DFT results

OZr2 in Pnnm by GGA-PBEsol -> volume 15 Å³ per atom
FeHgO in C2/m by GGA-PBEsol -> density of states within about 0.2 eV of the Fermi level 0.607 states/eV per atom, spin polarisation near the Fermi level -40.49 %, largest spin moment on one atom 2.494 μB
AgCu6 (110) surface in Immm, 8.4-Å-thick slab by GGA-PBEsol -> density of states within about 0.2 eV of the Fermi level 0.324 states/eV per atom
ordered Sn0.4Ge0.6 in C2/m, Sb incorporated on the Ge sublattice (site 2 of 3), 1-in-18 replacement by r²SCAN -> density of states within about 0.4 eV of the Fermi level 0.171 states/eV per atom
Al8As6PSb in Pmm2, Si incorporated on the P sublattice, 1-in-4 replacement by MACE-MPA-0 (machine-learned potential) -> substitution energy 1.8 eV
HgS2Sn (010) surface in P-1, 10.4-Å-thick slab by HSE -> density of states within about 0.2 eV of the Fermi level 0.322 states/eV per atom
SrPd12 in Immm, Ag substituting for Pd (site 2 of 3), 1 in 24 by GGA-PBEsol (remark: doubtful: it relaxed to a cell whose proportions differ from the given one's by over 8%) -> substitution energy -0.3 eV
Ga3In3PSb5 in Cm by GGA-PBEsol -> bulk modulus 50 GPa
Cu2Ge2Pr in I4/mmm, neutral Pr vacancy, 25-atom supercell by r²SCAN -> density of states within about 0.4 eV of the Fermi level 0.507 states/eV per atom, spin polarisation near the Fermi level 34.84 %, net spin moment of the cell 8.961 μB, largest spin moment on one atom 1.966 μB
MgNiSi (010) surface in Pnma, 7.9-Å-thick slab by TM -> work function 4.4 eV
Ba2FN (10-10) surface in R-3m, 10.2-Å-thick slab by PBEsol+D3(BJ) (remark: doubtful: it includes the strain energy of another functional's geometry) -> surface energy 1.0 J/m²
PbS5Sn4 (100) surface in I4, 18.3-Å-thick slab by HISS -> electron affinity 3.3 eV